Calculations on TaNiAl in Imma with DFT-r2SCAN yield an E$_{form}$ of -0.5 eV atom⁻¹.